Simulation summary

Rb2PdF3Cl(110) slab in Amm2, no. 38, film thickness 8.9 Å by PET-MAD-S 1.6 (machine-learned potential) => specific surface energy 0.32 J/m2
Mn4ZnGaC2(11-20) slab in P-6m2, no. 187, film thickness 4.3 Å by r²SCAN (remark: doubtful) => specific surface energy 1.97 J/m2
Au8Ag(110) slab in I4/mmm, no. 139, film thickness 6.1 Å by r²SCAN => specific surface energy 1.03 J/m2
Na2CdGeO4 in I-4, (100) surface, 5.1 Å film by HSE06 (remark: doubtful: it includes the strain energy of another functional's geometry) => specific surface energy 0.80 J/m2